zinc-blende ZnSe was studied in LAK, where its calculated direct band gap equals 2.130 eV. In experiments on ZnSe (F-43m), the band gap is 2.67 eV (300 K, direct).

Within r2SCAN meta-GGA, tetragonal As1 B2 Sb1 (P-4m2) (-0.75% (001) biaxial strain) is found to have a calculated direct band gap of 1.048 eV.

orthorhombic As2 Fe1 (Pnnm) was studied in GW (G0W0@PBEsol), where its calculated direct band gap equals 0.636 eV.

Within GLLB-SC, B1 CaS (-0.75% (001) biaxial strain) is found to have a calculated direct band gap of 5.260 eV. Experiment gives unstrained CaS (NaCl type, Fm-3m) a smallest direct gap of 5.34 eV (single crystal, 2 K, direct gap at X point).

zinc-blende ZnS (-0.8% (001) biaxial strain) was studied in PBE0@PBE, where its calculated direct band gap equals 4.181 eV. Measurements on unstrained ZnS (cubic, F-43m) find a band gap of 3.68 eV (298 K).

Within GGA-PBEsol, vacancy-ordered double perovskite Cs2GeCl6 (with the lattice vectors of Cs2SnCl6) is found to have a calculated direct band gap of 2.246 eV.

calcite CaCO3 (under 20 GPa pressure) was studied in r2SCAN meta-GGA, where its calculated direct band gap equals 5.912 eV.

Within HSE06 hybrid DFT, 3C-SiC (uniaxial strain ε = +1.5% along [111]) is found to have a calculated direct band gap of 5.632 eV. Measurements on unstrained SiC (cubic, F-43m) find a smallest direct gap of 6.0 eV (300 K).

zinc-blende CdTe (F-43m) was studied in GW (G0W0@PBEsol), where its calculated direct band gap equals 1.336 eV. When it is measured, the band gap is 1.45 eV (cubic).

Within HSE06@PBE, MgZn2S2Se (I-4m2) is found to have a calculated direct band gap of 3.105 eV.

Within DFT-LDA, tetragonal Ag1 F4 K1 (I4/mcm) is found to have a calculated direct band gap of 1.966 eV.

trigonal Be1 Cl2 (P3_121) was studied in GW (G0W0@PBE), where its calculated direct band gap equals 9.320 eV.